Calculated properties

## BN (space group F-43m), Mg on B's site
HSE06 results
remark: not converged with the cell's size; the host's gap may be too narrow; not checked against measurements
(+/0) thermodynamic transition level above the valence band edge: 0.13 eV
(+/0) thermodynamic transition level below the conduction band edge: 5.66 eV

## cubic boron arsenide (space group F-43m, cubic), V_{As}-V_{B} complex, in its lowest form at each charge
DD-r²SCAN results
remark: not checked against measurements
(+/0) thermodynamic transition level above the valence band edge: 0.10 eV
pressure derivative of the (+1/0) level position above the valence-band maximum: -31 meV/GPa
pressure coefficient of the (+1/0) transition level relative to the conduction band, as depth below the CBM: 25 meV/GPa